A surface Mo atom (bonded to 10 Mo, and to N of the adsorbate; 0.1 Å above the adsorbate-free surface's top heavy atom; one of 3 alike) beside the adsorbed product of the step Hf(NMe2)4 → Hf(NMe2)3* + NMe2* on bare Mo(110) (coverage 0.89 per nm²) was studied in PBEsol ΔSCF on r2SCAN+rVV10 geometries (remark: its lab check passed, but had no case like this; the product may have lower forms), where its binding energy of the Mo 3d5/2 photoemission line (zero at the Fermi level, calibrated using one measured line) equals 227.73 eV and its Mo 3d5/2 relative binding energy (substrate line set to zero) equals -0.16 eV.